Within HSE06 on r2SCAN geometries, an O atom (bonded to 2 Ga and 1 Zn at 1.84 to 1.98 Å) (the higher in coupling of 2 such) in InGaZnO<sub>4</sub> in the amorphous state (pristine, quenched model 7) (remark: such values missed their lab check; a learned potential made the glass) is found to have a ¹⁷O quadrupole coupling C_Q (eQV_zz/h) of 6.27 MHz.